Simulation summary

| Crystal | Space group | Theory | Remark | Result |
|---|---|---|---|---|
| orthorhombic Nb5Ge3 | Fmmm | vdW-DF3-opt1 | - | density of states within about 0.4 eV of the Fermi energy 0.456 states/eV per atom |
| monoclinic Zn3Hg3Se3STe2 | Cm | vdW-DF-C09 | doubtful: it includes the strain energy of another functional's geometry | formation energy referenced to the Cm phases of Hg3Zn3Se4Te2 and Hg3Zn3S4Te2 -3.990 meV/atom |